Calculated properties

r²SCAN run on reduced-density amorphous InGaZnO4 (ρ = 4.75 g cm⁻³), O atom (bonded to 1 In, 1 Ga and 1 Zn; 3.48 Å from the defect) at an O vacancy holding one H (charge +1; as H on metal; the missing O was bonded to 1 Ga and 2 Zn; nearest metals Ga at 1.8 Å, Zn at 2.1 Å, Zn at 2.8 Å, In at 3.1 Å and Ga at 3.7 Å) (remark: such values missed their lab check; a learned potential made the glass) finished: ¹⁷O quadrupolar coupling constant C_Q = 4.53 MHz, quadrupole asymmetry parameter η = 0.54
LDA run on wurtzite Al0.75Sc0.25N co-doped with Ca (4.17% of cation sites) and Zr (4.17% of cation sites), cell and ions relaxed to zero stress, single Al32Sc12Zr2Ca2N48 SQS cell (remark: not checked against measurements) finished: unit-cell parameter a = 3.255 Å, unit-cell dimension along the c axis = 4.956 Å
HSE06 run on Pca2₁ Hf0.5Zr0.5O2 with 6.25% Mg on cation sites, compensated by vacancies on 3.12% of O sites, fully relaxed, one Hf15Zr15Mg2O62 special quasirandom structure (SQS), single-domain, x_1 along the long axis and x_3 along P, with P referenced to fluorite (remark: not checked against measurements) finished: piezoelectric constant e33 = -0.70 C/m², piezoelectric constant e31 = -1.04 C/m², piezoelectric constant e32 = -1.10 C/m², piezoelectric constant e15 = -0.07 C/m², piezoelectric constant e24 = 0.60 C/m²
r2SCAN with a full core hole run on In-Zn-O in the amorphous phase (In:Zn at. ratio 1:1), O atom (neighbours Zn at 1.93 Å (which has 4 O), Zn at 1.99 Å (4 O), In at 2.10 Å (6 O), In at 2.24 Å (6 O)), pristine, quenched model 4, 1 eV broadening, energies calibrated against the measured ZnO peak (remark: not checked against measurements; a learned potential made the glass) finished: O K-edge XANES peak height (absolute cross section, peak 1 of 3) = 0.88 Mb, O K-edge absorption cross section at the 2nd of 3 peaks = 0.92 Mb, σ_abs at the 3rd of 3 O K-edge peaks = 0.73 Mb
HSE06 (partly with r2SCAN force constants) + T-matrix and Boltzmann transport run on β-silicon nitride, Ti-for-Si substitution (TiSi), charge state 0, defect concentration 1×10²⁰ cm⁻³, orientational average (remark: the same calculation in r2SCAN missed its lab check; this method makes the pure crystal's conductivity far too high) finished: κL at 200 K = 159 W/(m·K), κL at 400 K = 83.2 W/(m·K), κL at 600 K = 57.5 W/(m·K)
transition-state theory on optB88-vdW//r2SCAN+rVV10 run on TiN(111), with a full layer of F in the places of the next N, Mo(CO)6 adsorbed, 0.93 nm² cell (remark: not checked against measurements) finished: log10[k_des,mol (s⁻¹)] at 150 °C = 12.0, log10[k_des,mol (s⁻¹)] at 250 °C = 12.9
CCSD(T)//ωB97X-D3(BJ) run on the gas-phase dissociative ionization e⁻ + GeOI2 → GeI2⁺ + O + 2 e⁻ (remark: not checked against measurements) finished: thermochemical onset at 0 K = 12.60 eV
r2SCAN+rVV10//rev-vdW-DF2 run on reaction Mo(CH3C(CH2)(CH3)N)((CH3)3CN)(N(CH3)2)2* → Mo((CH3)3CN)(N(CH3)2)2* + CH3C(CH2)(CH3)N* on Si-terminated hexagonal MoSi2(10-11) (remark: this method puts whole depositions too far uphill) finished: reaction energy E_rxn, non-interacting separate adsorbates = -0.70 eV
LAK + Landauer transport run on Σ33 (441)[1-10] symmetric tilt grain boundary in CsCl-type RhAl (remark: the same calculation in r2SCAN missed its lab check on pure metals' clean boundaries) finished: area-normalized resistance = 4.18 fΩ m², average electron reflection coefficient = 62.7 %, area-normalized Landauer conductance = 0.1500 ×10¹⁵ S/m²
PBEsol run on a-Si2N2O surface (1.7 NH2 nm⁻², 3.4 OH nm⁻², 3.4 NH nm⁻²), band of the N-H stretch of NH bonded to two Si (2 modes per cell), in-plane cell area of 1.2 nm² (remark: such values missed their lab check in r2SCAN+rVV10; one small patch, and a learned potential made the glass) finished: ω_harm (intensity-weighted mean) = 3437 cm-1
r²SCAN run on interstitial In in amorphous WN, largest-void insertion with ionic relaxation, mean of the per-site values (remark: not checked against measurements; a learned potential made the glass; the glass settled further at some sites) finished: solution energy with bulk indium as the reference state = 1.90 eV
RPBE//rev-vdW-DF2 run on the reaction CHCHCHCHCHCC* → CCHCHCHCHCC* + H* on Mo(110) (remark: not checked against measurements) finished: reaction energy E_rxn, non-interacting separate adsorbates = -0.34 eV
LDA run on wurtzite GaN co-doped with Li (4.17% of cation sites) and Zr (8.33% of cation sites), stress-free, single Ga42Zr4Li2N48 special quasirandom structure, collective polarization reversal through the hexagonal-BN-like intermediate (remark: not checked against measurements) finished: switching barrier Eb = 354.4 meV per formula unit, energy of the switched state referenced to the as-built state, dopants staying on the same sites = -0.6 meV per formula unit, Psp (half the switching charge along c) = 131.1 μC/cm²
r²SCAN run on hexagonal La2O3 (P-3m1), Al on La's site next to F on O's site, in its lowest form at each charge (remark: not checked against measurements) finished: lowest of the three principal elastic dipole components, charge +1, Fermi level pinned to the VBM (positive = lattice dilation) = -12.0 eV, elastic dipole P_mid (intermediate eigenvalue, positive for outward expansion of the crystal), charge +1, EF = VBM = -9.4 eV, highest elastic dipole principal value for the defect with charge +1, Fermi level at the top of the valence band (expansion positive) = 2.1 eV
CCSD(T)//PBE0-D3(BJ) run on gas-phase reaction Zr(NMe2)3(dmae) → Zr(NMe2)3 + dmae, dmae: 2-dimethylaminoethoxo (remark: not checked against measurements) finished: bond dissociation energy at 298 K (as an enthalpy) = 530.1 kJ/mol
r2SCAN+rVV10 run on Si(100)-(2×1), with one H on each dimer atom, tetrakis(ethylmethylamido)hafnium adsorbed, 1.18 nm² cell finished: shortest distance from the molecule's N to the surface's H = 2.64 Å